{"formula": "cleavage of the Si–N bond of the silicon nitride cluster model Si(NH2)3-NH2 by HF in aqueous solution", "case": "4 additional explicit waters, etchant concentration 1 mol/L, associative mechanism, alternative to the lowest-energy path located", "xc": "ωB97M-V/C-PCM//B3LYP-D4", "remark": "this method missed its lab check; ωB97M-V's Si-N barriers are far below those from measured etch rates", "overall free-energy barrier ΔG‡ (25 °C, largest climb from the reactants or any earlier minimum) [kJ mol⁻¹]": 33.4}
{"formula": "Ta(110) clean surface", "case": "reaction Cl* + SiMe3* → SiMe3Cl (ligand's removal by a reducing agent's fragment; following SiMe3Cl → SiMe3* + Cl*; the grafted Si is bonded to three Ta of the surface), cell cross-section 1.23 nm² parallel to the surface", "xc": "rev-vdW-DF2//r2SCAN+rVV10", "remark": "not checked against measurements", "reaction energy including product desorption [eV]": 2.49}
{"formula": "OH-terminated amorphous HfO2 (6.7 OH nm⁻²)", "case": "surface O atom (bonded to Hf, and to Al of the adsorbate; 1.3 Å below the adsorbate-free surface's top heavy atom) beside the adsorbed product of the step O-H* + AlCl3 → O-AlCl2* + HCl, coverage = 0.84/nm2", "xc": "PBEsol ΔSCF on r2SCAN+rVV10 geometries", "remark": "its lab check passed, but had no case like this; one small patch, and a learned potential made the glass; the product may have lower forms", "binding energy Eb of the oxygen 1s level with respect to the vacuum level of the surface without adsorbates (calibrated to one measured line) [eV]": 534.26, "ΔEB(O 1s) relative to the substrate line [eV]": -0.25}
{"formula": "boron arsenide (BAs)", "sg": "F-43m, no. 216", "case": "Fe on B's site at the As core of the 90° Shockley partial, Burgers vector 1/6⟨112⟩, line along ⟨110⟩, glide plane (111), core structure: glide set, with the double-period reconstruction, one defect per 13.5 Å of line", "xc": "DFT (r2SCAN)", "remark": "this method missed its lab check in Si; the core shifts or is rebuilt, so it depends on the defects' spacing; includes the potential of a charged line, which depends on the cell; an electronic state is unsure", "segregation energy to the dislocation for charge state -2, sign chosen so that positive means attraction [eV]": 3.90}
{"formula": "niobium (Nb)", "sg": "Im-3m, no. 229", "case": "Ti-O pair (Ti on Nb's site and interstitial O), supercell of 108 sites, pair distance 2.15 Å, 4 shared host neighbours, O with 5 neighbouring Nb", "xc": "DFT (r2SCAN)", "relaxation volume difference ΔΩ_rel (pair minus sum of isolated defects) [Å³]": -0.2, "maximum displacement d_max of the host atoms [Å]": 0.41, "QTAIM atomic charge q(Ti) [e]": 1.02, "shortest titanium-niobium distance [Å]": 2.89, "offset Δr(Ti) from the lattice site [Å]": 0.16, "QTAIM atomic charge q(O) [e]": -1.39}
{"formula": "OH-terminated amorphous SiO2 (4.1 OH nm⁻²)", "case": "etch step (*O)3SiF + CF2(g) → (*O)2SiF-CF2-*O (CF2 inserting into the Si-O back bond), site Si initially bonded to F (1.58 Å), O (1.60 Å), O (1.61 Å) and O (1.63 Å), breaking the 1.60 Å bond, 1.45 nm² cell", "xc": "r2SCAN+rVV10", "remark": "this method missed its lab check on barriers; one patch of a glass that a learned potential made; one site of one small amorphous model; the reference surface relaxed to a lower form; the surface is metastable, as it has a lower form", "Ea (from the adsorbed state) [eV]": 0.55, "ΔETS vs. isolated reactants [eV]": 0.32, "reverse activation energy [eV]": 0.78, "effective barrier (largest energy rise from an earlier to a later state along the pathway) [eV]": 0.55}
{"formula": "copper (Cu)", "sg": "Fm-3m, no. 225", "case": "cleavage through a sheet of Ru on Cu sites in the (111) plane, 9.04 Ru atoms/nm² (1 per 2 primitive surface cells), charge-neutral supercell, cleaved between atomic layers 2.06 Å apart", "xc": "DFT (r2SCAN)", "remark": "not checked against measurements", "change in the work of rigid separation from the pure host value, per ruthenium atom [eV]": 0.23, "maximum traction under rigid separation [GPa]": 25.2, "relative change in peak traction with respect to the pure crystal [%]": 13.2}
{"formula": "B-O bond-breaking reaction in wet etching of borosilicate glass (modeled as a B(OH)2-OSi(OH)3 cluster) by aqueous HF2⁻", "case": "associative path, 1 extra explicit water, 1 M etchant", "xc": "DLPNO-CCSD(T)/CBS//B3LYP-D4 plus ωB97M-V/SMD solvation", "remark": "this method missed its lab check; with so few waters the barrier may be far off", "overall free-energy barrier ΔG‡ (25 °C, largest climb from the reactants or any earlier minimum) [kJ mol⁻¹]": 50.3, "log10 k (Eyring, per bond, k in s⁻¹, 25 °C, 1 M etchant)": 4.0}
{"formula": "Al1 Ga1 Sb2", "sg": "P-4m2, no. 115", "case": "Cr on the Al site, ordered alloy", "xc": "r2SCAN+rVV10 with HSE06 band edges", "remark": "spin-orbit coupling matters here, and is left out; less sure for a partly filled d or f shell; a charge may not be stable; this method missed its lab check", "(2−/−) level relative to the valence band maximum [eV]": 1.09, "(2−/−) level's depth below the conduction band minimum [eV]": 0.01}
{"formula": "wurtzite aluminum nitride", "sg": "P63mc, no. 186", "case": "pair made of Y on the Al site and Ca on the Al site, charge +1, spin 1, about Cs symmetry, nucleus: Y with 5 N at 2.13 to 2.96 Å, part of the defect, 4.67 Å from the atom with the most spin", "xc": "PBEsol on HSE06 geometries", "remark": "the isotropic part lacks core polarization", "isotropic part of the ⁸⁹Y hyperfine tensor [MHz]": 0.95, "axial component b of the ⁸⁹Y hyperfine tensor (where A∥ = a + 2b) [MHz]": -1.05}
{"formula": "clean Ga-adatom GaN(000-1)-(2×2) surface", "case": "reaction AsH3(g) → AsH2* + H* (dissociative adsorption; AsH2 goes to the Ga adatom and H to the N rest atom) at an adatom and the nearest rest atom (bare Ga and bare N), cell cross-section 1.05 nm² parallel to the surface", "xc": "r2SCAN+rVV10", "As-Ga bond length of the newly formed bond in the product [Å]": 2.40, "H-N bond length of the newly formed bond in the product [Å]": 1.02}
{"formula": "alpha-germanium", "case": "pair made of C at a substitutional site and Bi at a substitutional site, at the measured lattice, charge 0, spin 1/2, about C3v symmetry, nucleus: Ge with 4 Ge at 2.45 Å, 8.37 Å from the atom with the most spin, mean of 3 alike", "xc": "DD-PBE0 on HSE06 geometries", "remark": "the isotropic part lacks core polarization", "isotropic hyperfine coupling A_iso of the ⁷³Ge nucleus [MHz]": -12.0, "⁷³Ge axial hyperfine parameter b (defined by A∥ = a + 2b) [MHz]": -0.55}
{"formula": "amorphous In-Ga oxide (In:Ga = 1:5)", "case": "Ga atom (bonded to 5 O; 3.60 Å from the defect) at interstitial H (charge -1; as H on metal; nearest metals Ga at 1.6 Å, In at 2.0 Å, In at 3.3 Å, Ga at 3.4 Å and Ga at 3.5 Å)", "xc": "DFT (r2SCAN)", "remark": "such values missed their lab check; a learned potential made the glass; usually not the lowest form at this charge; the sign means little, as η is near 1", "C_Q(⁷¹Ga) [MHz]": -21.3, "quadrupolar asymmetry parameter ηQ": 0.91}
{"formula": "N-incorporated SiO2 on 4H-SiC(11-20)", "case": "Si atom (bonded to 1 O at 1.64 Å, 2 N at 1.76 to 1.77 Å and 1 C at 1.85 Å; 3.5 Å from the defect's centre; 0.8 Å into the 4H-SiC from the interface) at interstitial H (charge -1; 3.8 Å into the 4H-SiC from the interface) in a stack", "xc": "HSE06 ΔSCF", "remark": "atoms' shifts narrowly missed their lab check; one small model of the interface; the frozen core made Si's shifts 12% too large in test molecules", "Si 2p core-level shift relative to the same atom in the defect-free structure [eV]": -0.53}
{"formula": "adsorbate-free β-phase Mo2N(001)", "case": "ordered monolayer of the thiol C8H18S (R-SH → RS* + ½ H2, R = octyl), 5.54 molecules/nm², 1 per cell", "xc": "BEEF-vdW on rev-vdW-DF2 geometries", "remark": "this kind of calculation missed its lab check; r2SCAN+rVV10's magnetism here may be an artefact; such changes were mostly too negative", "overlayer-induced change in work function ΔW [eV]": -1.17}
{"formula": "amorphous In2O3", "case": "O atom (bonded to 3 In; 2.87 Å from the defect) at two interstitial H from a split H2 (charge 0; as one H on metal and a hydroxyl; the metals nearest to either H are In at 1.9 Å, In at 2.1 Å, In at 2.6 Å, In at 2.6 Å and In at 3.1 Å)", "xc": "HSE06 on r2SCAN geometries", "remark": "such values missed their lab check; a learned potential made the glass; includes a lasting rearrangement of the glass", "¹⁷O C_Q [MHz]": 5.57}
{"formula": "SiHI2/Si-terminated Mo3Si(110) with an I precoverage of 5.9 nm⁻²", "case": "1.35 nm² of surface per periodic cell", "xc": "RPBE//rev-vdW-DF2", "remark": "the same calculation in rev-vdW-DF2 missed its lab check on clean surfaces; the layer rearranges into a higher form than its reference, and a lower one may exist", "formation energy referenced to gas-phase HI, SiH4 and H2 [eV]": 0.65}
{"formula": "H2O2* → OOH* + H*, Ir(111), 2.5 Me-amd nm⁻² precoverage", "case": "1.61 nm² cell, Me-amd: N,N'-dimethylacetamidinate", "xc": "rev-vdW-DF2", "remark": "this method missed its lab check on clean surfaces' barriers; it binds differently on the clean surface; the clean surface's cell may differ in width", "transition-state energy relative to that on the clean surface, both referenced to the gas phase [eV]": -0.35}
{"formula": "polar orthorhombic (Pca21) ZrO2 with Lu on 6.25% of the cation sites and compensating vacancies on 1.56% of the O sites", "case": "biaxially strained (-2%) (111) film, single Zr30Lu2O63 SQS, coherent polarization reversal through the tetragonal structure", "xc": "r2SCAN+rVV10", "remark": "not checked against measurements; probably an upper bound", "ΔEsw (switching barrier) [meV per formula unit]": 25.4}
{"formula": "HZO (HfZrO4)", "sg": "Pc, no. 7", "case": "pair made of a H interstitial defect and Al on the Zr site, total spin moment of 0 μB in the 0 charge state and 1 μB in the -1 charge state", "xc": "DD-r2SCAN", "remark": "one charge is never the lowest (negative U)", "(−/0) level relative to the valence band maximum [eV]": 5.77, "(−/0) level's depth below the conduction band minimum [eV]": 0.56}
{"formula": "α-molybdenum ditelluride", "case": "Gd on the Mo site", "xc": "r2SCAN+rVV10", "minimum Gd–Te interatomic distance in charge state 0 [Å]": 2.93, "off-centre displacement of the Gd atom at charge 0 [Å]": 0.03, "minimum Gd–Te interatomic distance in charge state -2 [Å]": 2.91, "off-centre displacement of the Gd atom at charge -2 [Å]": 0.01}
{"formula": "gas-phase dissociative ionization e⁻ + As(NEtMe)2(OH) → As(NEtMe)(OH)⁺ + NEtMe + 2 e⁻", "xc": "ωB97M-V//ωB97X-D3(BJ)", "remark": "not checked against measurements", "thermochemical threshold at 0 K [eV]": 8.74}
{"formula": "an extra Ni atom in amorphous MgAl2O4", "case": "charge 0, mean over cells' lowest sites", "xc": "DFT (r2SCAN)", "remark": "a learned potential made the glass", "Bader effective charge of Ni, positive for electron loss [e]": -0.04, "M_tot [μ_B]": 0.0}
{"formula": "solid Bi(C3HF6O)3(py)2 (C3HF6O has SMILES [O-]C(C(F)(F)F)C(F)(F)F)", "case": "molecular solid, space group P32, 3 formula units in the primitive cell", "xc": "r2SCAN-D4//rev-vdW-DF2", "remark": "the same calculation in rev-vdW-DF2 missed its lab check on differences between like compounds", "electronic sublimation energy (no vibrational corrections) [kJ mol⁻¹]": 155.0, "heat of sublimation at 298 K [kJ mol⁻¹]": 149.5, "D4 dispersion contribution to the static sublimation energy [kJ mol⁻¹]": 84.1}
{"formula": "slab model of the monoclinic ZrO2 (-111) surface (P21/c, free-standing, 6 cation layers)", "case": "unpassivated, 1 Ce on Zr sites per 44 Å² surface cell, dopants in the subsurface cation layer", "xc": "one-shot HSE06 on r2SCAN+rVV10 orbitals and geometries", "remark": "the same calculation in r2SCAN+rVV10 missed its lab check", "energy change on moving Ce from the film's middle to the site, negative if favorable [eV per Ce]": -0.018}
{"formula": "rutile GeO2 (P42/mnm) doped with Cl on 2.08% of the O sites (1.5×10²¹ cm⁻³)", "case": "periodic neutral impurities, r2SCAN lattice of the undoped host, spin-orbit coupling neglected", "xc": "HSE06 on r2SCAN geometries", "remark": "not checked against measurements", "Fermi velocity relative to that of the undoped band, corrected for supercell zone folding": 1.03, "retained spectral weight (unfolded band, Fermi surface) [%]": 93, "Cl-derived fraction of the band at the Fermi level EF [%]": 1.9, "fraction of the band on the replaced host atom prior to doping, at the Fermi surface [%]": 0.9}
{"formula": "solid Zr2(C7H17N2O)2(OiPr)6 (C7H17N2O has SMILES CN(C)CC([O-])CN(C)C)", "case": "crystalline molecular solid, C2/c, 4 formula units per primitive unit cell, crystallographic disorder removed in the model", "xc": "rev-vdW-DF2", "density [g/cm^3]": 1.310, "length of the unique-axis lattice vector [Å]": 12.311}
{"formula": "single Mg adatom at a close-packed step of Al(100)", "xc": "DFT-PBEsol", "remark": "the same calculation in r2SCAN+rVV10 missed its lab check on barriers", "hopping activation energy on the upper side of the step, on the terrace [eV]": 0.413, "activation energy for adatom hopping along the foot of the step [eV]": 0.193, "activation energy for hopping down over the step edge, starting at the upper edge [eV]": 0.585, "Ehrlich–Schwoebel barrier for hopping (step-descent saddle energy minus terrace saddle energy) [eV]": 0.167, "Ea for step descent by exchange (initial state at the upper step edge) [eV]": 0.477, "Ehrlich–Schwoebel barrier for exchange (step-descent saddle energy minus terrace saddle energy) [eV]": 0.059}
{"formula": "diamond cubic Si", "sg": "Fd-3m", "case": "Au on Si's site next to interstitial vanadium (V, which isn't a vacancy), charge +1, spin 1/2, about C2v symmetry, nucleus: Si with 4 Si at 2.34 to 2.36 Å, 4.81 Å from the atom with the most spin, mean of 2 alike", "xc": "hybrid DFT (HSE06)", "remark": "the ground state is unsure; may be spin-contaminated", "∫(ρ↑ − ρ↓) dV over the atom's Voronoi cell [electrons]": 0.015, "integrated s spin density inside the atomic PAW sphere [electrons]": 0.003, "Np↑ − Np↓ in the atom's PAW sphere [electrons]": 0.004, "Nd↑ − Nd↓ in the atom's PAW sphere [electrons]": 0.001}
{"formula": "the aqueous cleavage of the Si-N bond of Si(CH2SiH3)(OH)2-NHSiH3 (a cluster model of SiCN) by H3PO4 with H3O⁺", "case": "3 further explicit waters, etchant at 1 mol/L, its parts already together, associative path", "xc": "LC-ωPBE-D3(BJ)/SMD//B3LYP-D4", "remark": "this method missed its lab check; in ωB97M-V/SMD it lies below a neighboring minimum, so is no barrier from that side", "ΔG‡(TS2) with respect to the separated reactants for Si–N bond scission at 25 °C [kJ mol⁻¹]": 9.4}
{"formula": "4H-silicon carbide", "case": "pair made of an O interstitial defect and Ga on the Si site, 4H polytype, charge 0, spin 1/2, on the quasi-cubic site of Si, about Cs symmetry, nucleus: C with 4 Si at 1.86 to 1.90 Å, 2.83 Å from the atom with the most spin, mean of 2 alike", "xc": "PBEsol on HSE06 geometries", "¹³C isotropic hyperfine parameter a_iso [MHz]": 19.0, "¹³C anisotropic hyperfine parameter b (A∥ = a + 2b) [MHz]": 4.11, "∫(ρ↑ − ρ↓) dV over the atom's Voronoi cell [electrons]": 0.040}
{"formula": "non-crystalline Ga2O3", "case": "Ga atom (bonded to 5 O; 3.89 Å from the defect) at interstitial H (charge -1; as H on metal; nearest metals Ga at 1.6 Å, Ga at 2.0 Å, Ga at 3.1 Å, Ga at 3.6 Å and Ga at 3.6 Å)", "xc": "HSE06 on r2SCAN geometries", "remark": "such values missed their lab check; a learned potential made the glass; usually not the lowest form at this charge", "C_Q(⁷¹Ga) [MHz]": -30.6}